NaFeS3 [R-3, #148], +2% biaxial strain parallel to (0001)
functional: WC
volume per atom: 19 A^3/atom